silanol-terminated SiO2 (α-cristobalite, (101) face) with 4.9 single ≡Si–OH sites per nm², C atom (in CHO2Ru; bonded to H and 2 O) of the adsorbed product of the step O-Ru(C5H5)* + HCOOH → O-Ru(O2CH)* + CpH (earlier: RuCp2 binds at O-H and loses Cp as CpH), adsorbate coverage of 0.61 per nm² by r2SCAN ΔSCF on r2SCAN+rVV10 geometries (remark: its lab check passed, but had no case like this; the product may have lower forms; less sure, as electrons probably drifted into a level that the hole pulls down) → C 1s BE (vs. E_vac of the adsorbate-free surface, one-point calibration to experiment) 293.89 eV
TiTaN2 (I4_1/amd, #141), interstitial F atom (F_i), F in another low-energy site, 2×Ti + 1×Ta + 4×N coordination, host N moved off the lattice sites, 0.78 Å away from the nearest ideal N site by r²SCAN (remark: the real crystal is probably full of vacancies, unlike this ideal one) → net Bader charge of fluorine -0.83 e, Bader atomic volume of fluorine 8.6 Å^3